Calculated properties

seligmannite PbCuAsS3 | r2SCAN0 (remark: of the electrons alone, at long wavelengths) | refractive index: 2.62 | birefringence: 0.137
hexagonal perovskite Ba5Ta4O15 | BLYP (remark: of the electrons alone, at long wavelengths) | refractive index: 2.14 | birefringence: 0.121
montebrasite (LiAl(PO4)(OH)) | PBE+D3 (remark: of the electrons alone, at long wavelengths) | refractive index: 1.67 | birefringence: 0.0327; vs experimental value: refractive index 1.629 (at 589 nm, middle principal value)
calcium tantalum gallium silicate (P321, No. 150) | r2SCAN0 (remark: of the electrons alone, at long wavelengths) | refractive index: 1.74 | birefringence: 0.0543
ZrTe3O8 (Ia-3) | r²SCAN (remark: of the electrons alone, at long wavelengths) | refractive index: 2.09 | birefringence: 0.000
tetraboron carbide (Cm, No. 8) | HSE06+D3 (remark: of the electrons alone, at long wavelengths) | refractive index: 2.55 | birefringence: 0.0320; vs experimental value: B4C (R-3m): refractive index 3.19 (at 18500 nm)
cristobalite-like boron orthophosphate | HSEsol (remark: of the electrons alone, at long wavelengths) | refractive index: 1.57 | birefringence: 0.00471; vs experimental value: refractive index 1.597 (high-cristobalite type, at 589 nm, mean index), size of the birefringence 0.0052 (at 1014 nm)
hexagonal cadmium(II) selenide, at the r2SCAN+rVV10 geometry | r2SCAN+rVV10 with independent particles and r2SCAN+rVV10's gap (remark: at long wavelengths) | refractive index: 2.58 | birefringence: 0.0101; vs experimental value: refractive index 2.45, size of the birefringence 0.0195 (single crystal, at 2600 nm)
chalcopyrite silver gallium diselenide, at the r²SCAN equilibrium geometry | HSE (remark: on the structure from r²SCAN, of the electrons alone, at long wavelengths) | refractive index: 2.63 | birefringence: 0.0294; vs experimental value: refractive index 2.57 (chalcopyrite), size of the birefringence 0.033 (single crystal, negative uniaxial)
celestine (SrSO4) (Pnma) | r²SCAN (remark: of the electrons alone, at long wavelengths) | refractive index: 1.64 | birefringence: 0.0113; vs experimental value: refractive index 1.63 (celestite, at 589 nm), size of the birefringence 0.009 (celestine, at 589 nm, gamma minus alpha)
alpha-aluminium oxide, at the r²SCAN equilibrium geometry | r2SCAN with independent particles and G0W0's gap, at long wavelengths | refractive index: 1.66 | birefringence: 0.00901; vs experimental value: refractive index 1.7 (sapphire), size of the birefringence 0.008 (corundum, ruby and sapphire varieties)
zinc blende copper monochloride (F-43m, No. 216) | DFT-LDA (remark: of the electrons alone, at long wavelengths) | refractive index: 2.37 | birefringence: 0.000; vs experimental value: refractive index 1.9613 (at 632.8 nm)